Computed values

tetragonal Ir6FeSc in P4/mmm was studied in r²SCAN, where its cell volume per atom equals 14.4 Å³ per atom.
Within r²SCAN, cubic ordered LuCd0.5Zn0.5 in Fm-3m is found to have a cell volume per atom of 22.5 Å³ per atom.
Within r²SCAN, trigonal Tl8Ca3O4 in P-3m1 is found to have a cell volume per atom of 22.1 Å³ per atom.
Within r²SCAN+rVV10, monoclinic TaO4Cl in P2_1 is found to have a cell volume per atom of 14.3 Å³ per atom.